Calculated properties

Mg₂Ni₂O₉Ta₂ in No. 60, (110)-oriented surface / r²SCAN+U / γ_surf: 1.32 J m⁻²